{"compound": "triclinic aluminum indium selenide Al3InSe10", "space_group": "P1, No. 1", "method": "HSE06+D3", "energy of mixing from In2Se5 and Al2Se5 in the Cc structure [meV/atom]": 7.539}